single Ru adatom on a coherently strained Pt bilayer on a substrate of Ir(111) | transition-state theory on RPBE with r2SCAN+rVV10's prefactor (remark: not checked against measurements; the added element's arrangement is assumed; only a scale, as the barrier is under 3 kT) | k_hop per path along the easiest direction (T = 400 °C) 1.3e+11 s⁻¹
Au adatom on Au(111) | transition-state theory on PBEsol with r2SCAN+rVV10's prefactor (remark: the same calculation in r2SCAN+rVV10 missed its lab check on barriers) | k_hop per path along the easiest direction (T = 25 °C) 5.7e+09 s⁻¹ | k_hop per path along the easiest direction (T = 100 °C) 1.7e+10 s⁻¹ | k_hop per path along the easiest direction (T = 250 °C) 6.1e+10 s⁻¹
isolated Mo adatom on Co(0001) with 25% Al in the top layer | transition-state theory on r2SCAN+rVV10 with RPBE's prefactor (remark: not checked against measurements; the added element's arrangement is assumed) | k_hop per path along the easiest direction (T = 25 °C) 0.91 s⁻¹ | k_hop per path along the easiest direction (T = 100 °C) 300 s⁻¹ | k_hop per path along the easiest direction (T = 250 °C) 230000 s⁻¹ | k_hop per path along the easiest direction (T = 400 °C) 9e+06 s⁻¹
single Cu atom adsorbed on clean GaAs(110) | transition-state theory on PBEsol with r2SCAN+rVV10's prefactor (remark: the same calculation in r2SCAN+rVV10 missed its lab check on barriers; the adatom is metastable, as it's lower once it enters or rearranges the surface) | k_hop per path along the easiest direction (T = 25 °C) 1.2e+11 s⁻¹
individual Mo adatom on W(110) at +3% (tensile) in-plane biaxial strain | transition-state theory on PBEsol with r2SCAN+rVV10's prefactor (remark: not checked against measurements) | k_hop per path along the easiest direction (T = 25 °C) 0.0053 s⁻¹ | k_hop per path along the easiest direction (T = 100 °C) 4.4 s⁻¹ | k_hop per path along the easiest direction (T = 250 °C) 9600 s⁻¹ | k_hop per path along the easiest direction (T = 400 °C) 670000 s⁻¹
isolated Ta adatom on Cu(110) | transition-state theory on r2SCAN+rVV10 (remark: this method missed its lab check on barriers; the adatom is metastable, as it's lower once it enters or rearranges the surface; the prefactor is assumed, and may be tenfold off; only a scale, as the barrier is under 3 kT) | k_hop per path along the easiest direction (T = 250 °C) 2.3e+11 s⁻¹ | k_hop per path along the easiest direction (T = 400 °C) 4.1e+11 s⁻¹
isolated Mo_ad on Rh(111) with a 1/4 ML C adlayer | transition-state theory on PBEsol (remark: not checked against measurements; the search for paths was incomplete; the added element's arrangement is assumed; the prefactor is assumed, and may be tenfold off) | k_hop per path along the easiest direction (T = 25 °C) 9.2e-14 s⁻¹ | k_hop per path along the easiest direction (T = 100 °C) 1.8e-08 s⁻¹ | k_hop per path along the easiest direction (T = 250 °C) 0.021 s⁻¹ | k_hop per path along the easiest direction (T = 400 °C) 51 s⁻¹
isolated Cu adatom on Ru(0001) with 25% Ir in the top layer | transition-state theory on r2SCAN+rVV10 (remark: not checked against measurements; the added element's arrangement is assumed) | k_hop per path along the easiest direction (T = 25 °C) 3.4e+09 s⁻¹ | k_hop per path along the easiest direction (T = 100 °C) 1.2e+10 s⁻¹ | k_hop per path along the easiest direction (T = 250 °C) 5.3e+10 s⁻¹
single W atom adsorbed on clean TiN(100) | transition-state theory on rev-vdW-DF2 with r2SCAN+rVV10's prefactor (remark: the same calculation in r2SCAN+rVV10 missed its lab check on barriers) | k_hop per path along the easiest direction (T = 25 °C) 830 s⁻¹ | k_hop per path along the easiest direction (T = 100 °C) 58000 s⁻¹ | k_hop per path along the easiest direction (T = 250 °C) 7.3e+06 s⁻¹ | k_hop per path along the easiest direction (T = 400 °C) 1.1e+08 s⁻¹
a single Ni adatom on Ag(111) | transition-state theory on PBEsol with r2SCAN+rVV10's prefactor (remark: the same calculation in r2SCAN+rVV10 missed its lab check on barriers; only a scale, as the barrier is under 3 kT) | k_hop per path along the easiest direction (T = 25 °C) 1.1e+11 s⁻¹ | k_hop per path along the easiest direction (T = 100 °C) 2e+11 s⁻¹ | k_hop per path along the easiest direction (T = 250 °C) 3.9e+11 s⁻¹ | k_hop per path along the easiest direction (T = 400 °C) 5.7e+11 s⁻¹
isolated Co atom on 2×1-reconstructed Si(100) with each dimer atom capped by one Cl | transition-state theory on PBEsol with r2SCAN+rVV10's prefactor (remark: the same calculation in r2SCAN+rVV10 missed its lab check on barriers; it lies within the top layers, so is no ordinary adatom; functionals disagree on its spin) | k_hop per path along the easiest direction (T = 25 °C) 2e-17 s⁻¹ | k_hop per path along the easiest direction (T = 100 °C) 1.9e-11 s⁻¹ | k_hop per path along the easiest direction (T = 250 °C) 0.00012 s⁻¹ | k_hop per path along the easiest direction (T = 400 °C) 0.75 s⁻¹
a single Cu adatom on bare AlN(10-10) | transition-state theory on rev-vdW-DF2 with r2SCAN+rVV10's prefactor (remark: the same calculation in r2SCAN+rVV10 missed its lab check on barriers) | k_hop per path along the easiest direction (T = 25 °C) 5300 s⁻¹ | k_hop per path along the easiest direction (T = 100 °C) 330000 s⁻¹ | k_hop per path along the easiest direction (T = 250 °C) 3.7e+07 s⁻¹ | k_hop per path along the easiest direction (T = 400 °C) 5.1e+08 s⁻¹
isolated Ru adatom on Mo(211) | transition-state theory on PBEsol with r2SCAN+rVV10's prefactor (remark: the same calculation in r2SCAN+rVV10 missed its lab check on barriers) | k_hop per path along the easiest direction (T = 25 °C) 89 s⁻¹ | k_hop per path along the easiest direction (T = 100 °C) 11000 s⁻¹ | k_hop per path along the easiest direction (T = 250 °C) 2.8e+06 s⁻¹ | k_hop per path along the easiest direction (T = 400 °C) 6.1e+07 s⁻¹
isolated Mo adatom on Ta(110) with 25% Sn in the top layer | transition-state theory on PBEsol with r2SCAN+rVV10's prefactor (remark: not checked against measurements; the added element's arrangement is assumed) | k_hop per path along the easiest direction (T = 25 °C) 3.8e-15 s⁻¹ | k_hop per path along the easiest direction (T = 100 °C) 1.2e-09 s⁻¹ | k_hop per path along the easiest direction (T = 250 °C) 0.0022 s⁻¹ | k_hop per path along the easiest direction (T = 400 °C) 6.6 s⁻¹
In on graphene (one adsorbed atom) | transition-state theory on PBEsol (remark: the same calculation in r2SCAN+rVV10 missed its lab check on barriers; the prefactor is assumed, and may be tenfold off; only a scale, as the barrier is under 3 kT) | k_hop per path along the easiest direction (T = 250 °C) 1.1e+12 s⁻¹ | k_hop per path along the easiest direction (T = 400 °C) 2.4e+12 s⁻¹
a single Cl adatom on monolayer MoS2 | transition-state theory on rev-vdW-DF2 (remark: the same calculation in r2SCAN+rVV10 missed its lab check on barriers; the prefactor is assumed, and may be tenfold off) | k_hop per path along the easiest direction (T = 25 °C) 7.7e+08 s⁻¹ | k_hop per path along the easiest direction (T = 100 °C) 5.9e+09 s⁻¹ | k_hop per path along the easiest direction (T = 250 °C) 6.5e+10 s⁻¹ | k_hop per path along the easiest direction (T = 400 °C) 2.6e+11 s⁻¹
single tin adatom on the clean tantalum-terminated (0001) surface of θ-TaN | transition-state theory on r2SCAN+rVV10 with rev-vdW-DF2's prefactor (remark: this method missed its lab check on barriers; the program warned about an electronic state; the slab's magnetism may be an artefact) | k_hop per path along the easiest direction (T = 25 °C) 1.2e+09 s⁻¹ | k_hop per path along the easiest direction (T = 100 °C) 5.4e+09 s⁻¹ | k_hop per path along the easiest direction (T = 250 °C) 2.8e+10 s⁻¹ | k_hop per path along the easiest direction (T = 400 °C) 7.1e+10 s⁻¹